DFT results

Zn solute at the Σ7(321)[-111] STGB of fcc Rh, Rh substitutional site, 3.4 Å off the boundary plane, 1 solute/0.81 nm² by DFT-r2SCAN (remark: this method missed its lab check) → segregation energy relative to a substitutional site in bulk Rh (negative = favorable segregation) -0.10 eV